DFT results

Q: What does hybrid DFT (HSE06) give for the magnesium yttrium oxide MgY2O4 in Cmcm, orthorhombic?
A: The theoretical Eg is 4.82 eV.